DFT results

Q: What does r2SCAN give for a B19 WIr(111) slab (Pmma)?
A: The surface energy per unit area is 3.22 J/m².

Q: What does r2SCAN+rVV10 give for an orthorhombic rubidium cadmium trichloride(011) slab (Pnma)?
A: The surface energy per unit area is 0.34 J/m².

Q: What does r2SCAN+U give for the (012) surface of CaMnO3 (Pnma)?
A: The surface energy per unit area is 1.62 J/m².

Task: estimate the r2SCAN+rVV10 result for a 1T-titanium(IV) telluride(0001) slab.
Answer: surface energy per unit area 0.19 J/m²

Q: What does r2SCAN give for an orthorhombic PbTi2SnO6(113) slab (Amm2)?
A: The surface energy per unit area is 0.78 J/m².

Task: estimate the r2SCAN result for a tetragonal V3CrIr4(201) slab (P4/mmm).
Answer: surface energy per unit area 2.33 J/m²

Task: estimate the r2SCAN+rVV10 result for a cubic Hf3Ni3Sb4(111) slab (I-43d) (non-spin-polarized) (remark: may be polar).
Answer: surface energy per unit area 1.74 J/m²

Task: estimate the r2SCAN result for an orthorhombic Ti5VRh6(112) slab (Immm).
Answer: surface energy per unit area 2.27 J/m²

Q: What does r2SCAN give for a monoclinic Mg8Hg4Zn4SeS15(311) slab (Cm)?
A: The surface energy per unit area is 0.52 J/m².

Task: estimate the r2SCAN result for an orthorhombic LuNiRu(011) slab (Imma) (non-spin-polarized).
Answer: surface energy per unit area 2.02 J/m²

Task: estimate the r2SCAN+rVV10 result for an orthorhombic potassium vanadium trioxide(010) slab (Pbcm).
Answer: surface energy per unit area 0.44 J/m²

Task: estimate the r2SCAN result for a monoclinic TaVC(100) slab (P2/m).
Answer: surface energy per unit area 2.93 J/m²

Task: estimate the r2SCAN result for a rhombohedral PbZnIn2O6(0001) slab (R3) (remark: may be polar).
Answer: surface energy per unit area 1.17 J/m²

Q: What does r2SCAN+rVV10 give for a defect chalcopyrite mercury selenogallate(100) slab?
A: The surface energy per unit area is 0.55 J/m².

Q: What does r2SCAN give for a triclinic Be15VO16(101) slab (P1) (remark: may be polar)?
A: The surface energy per unit area is 1.20 J/m².

Q: What does r2SCAN+rVV10 give for a tetragonal LaIr2As2(103) slab (P4/nmm)?
A: The surface energy per unit area is 1.27 J/m².

Task: estimate the r2SCAN+rVV10 result for a cubic BaTaO3(110) slab (Pm-3m).
Answer: surface energy per unit area 1.66 J/m²

Task: estimate the r2SCAN+rVV10 result for a rhombohedral Hf2Te3(11-20) slab (R-3).
Answer: surface energy per unit area 0.78 J/m²

Q: What does r2SCAN+rVV10 give for an orthorhombic Ag2SiTe2Se(100) slab (Cmc2_1)?
A: The surface energy per unit area is 0.21 J/m².

Task: estimate the r2SCAN result for an orthorhombic ZrMoN2(101) slab (Pnma).
Answer: surface energy per unit area 2.03 J/m²

Q: What does r2SCAN give for a rhombohedral perovskite BiAlO3(0001) slab?
A: The surface energy per unit area is 1.14 J/m².

Task: estimate the r2SCAN result for a (10-2)-oriented surface of raspite (lead(II) tungstate) (remark: perhaps lowered by a distortion).
Answer: surface energy per unit area 0.46 J/m²

Task: estimate the r2SCAN result for an alpha-silver antimony disulfide(110) slab (C2/c).
Answer: surface energy per unit area 0.29 J/m²

Q: What does r2SCAN give for a triclinic Ag18PdN6Se5O18(100) slab (P1) (remark: may be polar)?
A: The surface energy per unit area is 0.52 J/m².